Computed values

* NaAs (P4/mmm): rSCAN density of electronic states g(E) within roughly 0.2 eV on either side of the Fermi level 0.315 states/eV per atom, mean Fermi velocity ⟨vF⟩ 10.82 10⁵ m/s
* ordered PtSi0.25Ge0.75 (Pm, No. 6), +3% (001) biaxial strain, out-of-plane dimension fixed: r2SCAN meta-GGA density of electronic states g(E) within roughly 0.2 eV on either side of the Fermi level 0.256 states/eV per atom, total energy per atom referenced to zero strain 29.52 meV/atom, mean in-plane stress (negative in compression) 9.083 GPa
* InAlTe3 (Cm, No. 8): PBE+D3(BJ) density of electronic states g(E) within roughly 0.2 eV on either side of the Fermi level 0.279 states/eV per atom
* RuMoCN (P3m1, No. 156): r2SCAN meta-GGA density of electronic states g(E) within roughly 0.2 eV on either side of the Fermi level 0.512 states/eV per atom
* La2Au4AgGa (R-3m, No. 166): RPBE+D3 density of electronic states g(E) within roughly 0.2 eV on either side of the Fermi level 0.510 states/eV per atom
* CoNiSi4 (P4/mmm, No. 123), ε_biax = -1.2% in the (001) plane: revPBE density of electronic states g(E) within roughly 0.2 eV on either side of the Fermi level 0.196 states/eV per atom, total energy per atom referenced to zero strain 2.441 meV/atom, mean in-plane stress (negative in compression) -2.522 GPa
* ordered FeS0.5Se0.5 (P21/m, No. 11): DFT (PBEsol) (remark: doubtful) density of electronic states g(E) within roughly 0.2 eV on either side of the Fermi level 0.491 states/eV per atom
* CoNbS4 (P-6m2, No. 187): revPBE density of electronic states g(E) within roughly 0.2 eV on either side of the Fermi level 0.745 states/eV per atom